Simulation summary

Zr2CuGe4 in Cmcm, no. 63, Si_Ge (site 3 of 4), 6.25% Si by DFT-r2SCAN => density of states within about 0.4 eV of the Fermi energy 0.304 states/eV per atom
Cs2NaTlF6 in Fm-3m, no. 225, neutral V_Na, 40-atom cell, from the pure elements by DFT-r2SCAN => defect formation enthalpy ΔH_f 7.0 eV
SrCoN2 in Cmce, no. 64 by optPBE-vdW => V/N 14 A^3/atom
half-Heusler NaCdAs, (110) surface, 13.8 Å film by DFT (LDA) => IP 3.6 eV